Simulation summary

| formula | symmetry | case | method | remark | isotropic hf interaction constant a of ⁶⁹Ga [MHz] | ⁶⁹Ga anisotropic hyperfine parameter b (A∥ = a + 2b) [MHz] |
|---|---|---|---|---|---|---|
| beta-Ga2O3 | C2/m | Cl on O's site next to N on O's site, charge +1, spin 1/2, on the O site with 3 Ga at a mean 1.91 Å and the O site with 3 Ga at a mean 1.87 Å, about C1 symmetry, nucleus: Ga with 1 N at 1.93 Å, 4 O at 1.93 to 2.12 Å and 1 Cl at 2.41 Å, 1.93 Å from the atom with the most spin | DFT-HSE06 | the isotropic part lacks core polarization | -127 | 1.98 |
| GaN | - | H–Ca defect pair (H_i–Ca_Ga), charge +1, spin 1/2, about C1 symmetry, nucleus: Ga with 4 N at 1.91 to 1.98 Å, 1.98 Å from the atom with the most spin | PBEsol on HSE06 geometries | the isotropic part lacks core polarization | -46.9 | 1.66 |
| zinc-blende GaP | F-43m | Os on Ga's site, charge 0, spin 1/2, about C3v symmetry, nucleus: Ga with 4 P at 2.36 to 2.37 Å, 3.93 Å from the atom with the most spin, mean of 3 alike | DD-PBE0 on HSE06 geometries | the isotropic part lacks core polarization | 207 | 8.90 |
| GaAs | - | interstitial Ti (Ti_i), charge +2, spin 1, about C3v symmetry, nucleus: Ga with 4 As at 2.44 to 2.49 Å, 4.7 Å from the atom with the most spin, mean of 6 alike | r²SCAN on HSE06 geometries | the isotropic part lacks core polarization; in a test radical the isotropic part was over 25% off the all-electron value | 12.8 | 0.67 |